Calculated properties

We ran HSE06 on r2SCAN geometries on a Ga atom (bonded to 5 O; 3.63 Å from the defect) at interstitial H (charge -1; as a hydroxyl; nearest metals Ga at 2.4 Å, In at 2.6 Å, Ga at 2.7 Å, Zn at 2.8 Å and In at 3.3 Å) in glassy InGaZnO4 (remark: such values missed their lab check; a learned potential made the glass; it may ionize in a larger cell; metals trap two of the electrons, and in HSE06 such forms are almost never as stable as charge +1) and found that its quadrupole coupling C_Q of ⁷¹Ga is 18.9 MHz.

When a Ga atom (bonded to 5 O; to 4 O without the defect; 2.55 Å from the defect) at interstitial H (charge +1; as a hydroxyl; nearest metals Ga at 2.4 Å, Ga at 2.5 Å, Ga at 2.6 Å, Ga at 2.6 Å and Ga at 2.7 Å) in glassy Ga2O3 is calculated with HSE06 on r2SCAN geometries (remark: such values missed their lab check; a learned potential made the glass), the quadrupole coupling C_Q of ⁷¹Ga is -21.9 MHz.